Computed values

1. Ag3Sc3ZrS8 (R-3m), holes: r²SCAN+SOC (PF/τ)_max (300 K) 29 ×10¹⁰ W/(m K² s), (PF/τ)_max (600 K) 55 ×10¹⁰ W/(m K² s), (PF/τ)_max (900 K) 75 ×10¹⁰ W/(m K² s)